Computed values

crystal & case & theory & remark & ε(+4/+3) relative to the valence band maximum of bixbyite In$_{2}$O$_{3}$ [eV] \\
\hline
amorphous Al$_{2}$O$_{3}$/bixbyite In$_{2}$O$_{3}$(001) interface with one nearby O atom replaced by N & 7.2 Å into the bixbyite In2O3 from interface 1 & TASK & one site in one model; a metastable level in HSE06; the defect moves or rebonds away from this site; includes a wider rearrangement of the stack; an unsure charge correction; the same calculation in HSE06 missed its lab check & 0.49 \\